Simulation summary

Formula & Case & Theory & Remark & Quadrupole coupling C_Q of ¹⁷O [MHz] \\
\hline
a-InGaZnO4 obtained at a quenching rate of 270 K ps⁻¹ & O atom (bonded to 1 In and 3 Zn; 2.98 Å from the defect) at an O vacancy holding one H (charge +1; as H on metal; the missing O was bonded to 1 In, 1 Ga and 2 Zn; nearest metals Ga at 1.9 Å, In at 2.2 Å, Zn at 2.3 Å, Zn at 2.5 Å and Zn at 3.6 Å) & HSE06 on r2SCAN geometries & such values missed their lab check; a learned potential made the glass; includes a lasting rearrangement of the glass & -0.82 \\